Calculated properties

Task: estimate the HISS result for monoclinic Co4CuAgAl4 (Pm, monoclinic) (remark: doubtful: the cell isn't fully relaxed).
Answer: mean atomic volume 13.8 Å3/atom

Task: estimate the SCAN+rVV10 result for cubic lithium hexafluoroniobate (Fm-3m, cubic) (remark: doubtful).
Answer: electron band mass 5.16 m₀

Task: estimate the WC result for hexagonal Hf6NiGa2 (P-62m, hexagonal).
Answer: D(E) averaged from about 0.2 eV below to about 0.2 eV above E_F 1.062 states/eV per atom

Task: estimate the EAM (force field) result for tetragonal Pt2Cu2Al (I4/mmm, tetragonal) (keeping the Co2Cu2Al lattice).
Answer: minimum optical phonon frequency ω_min at the Γ point (imaginary modes negative) 84.83 1/cm

Task: estimate the r2SCAN-L result for cubic CrTiCoSi (F-43m, cubic) (keeping the CrMnCoSi lattice).
Answer: D(E) averaged from about 0.2 eV below to about 0.2 eV above E_F 1.016 states/eV per atom, avg. Fermi velocity v_F 1.358 10⁵ m/s, spin polarisation in the vicinity of the Fermi level -97.27 % and largest local spin magnetic moment μ_spin 0.850 Bohr magnetons

Q: What does LC-ωPBE give for trigonal sodium aluminum molybdate (P-3m1, trigonal)?
A: The minimum optical phonon frequency ω_min at the Γ point (imaginary modes negative) is 45.46 1/cm.

Task: estimate the PET-OMat-S (machine-learned potential) result for tetragonal BeZnS2 (P-4m2, tetragonal).
Answer: formation energy per atom -0.92 eV atom⁻¹

Task: estimate the vdW-DF2 result for orthorhombic Au2Cu3AgIn2 (C222, orthorhombic).
Answer: mean atomic volume 19.0 Å3/atom

Task: estimate the r²SCAN result for orthorhombic MoAl (Cmcm, orthorhombic).
Answer: D(E) averaged from about 0.2 eV below to about 0.2 eV above E_F 0.675 states/eV per atom and avg. Fermi velocity v_F 3.784 10⁵ m/s

Task: estimate the TPSS result for Ca3Sb2S4Te2 (R-3m) (+1.5% biaxial strain in the (0001) plane, other dimensions held).
Answer: theoretical minimum direct band gap 1.032 eV

Q: What does LDA give for monoclinic WNbRuCu (P2/m, monoclinic)?
A: The D(E) averaged from about 0.2 eV below to about 0.2 eV above E_F is 0.681 states/eV per atom and the avg. Fermi velocity v_F is 4.662 10⁵ m/s.

Task: estimate the r²SCAN result for cubic MnPt7 (Fm-3m, cubic) (remark: not the ground state).
Answer: minimum optical phonon frequency ω_min at the Γ point (imaginary modes negative) 84.58 1/cm

Task: estimate the r²SCAN result for hexagonal YAgZn (P-6m2, hexagonal) (keeping the YAgAl lattice).
Answer: average nearest-neighbor distance 2.841 Å and average distance from the Zn site to its 3 nearest neighbors 2.666 Å

Task: estimate the PBEsol result for orthorhombic IrNi (Pmmn, orthorhombic) (keeping the IrRh lattice).
Answer: room-temperature resistivity 18.0 micro-ohm cm

Q: What does PBEsol+U give for BaCaMo2O8 (I-4)?
A: The theoretical band-gap energy is 3.94 eV.

Task: estimate the r2SCAN+rVV10 result for triclinic Ge2SSe3 (P-1, triclinic).
Answer: mean atomic volume 22.7 Å3/atom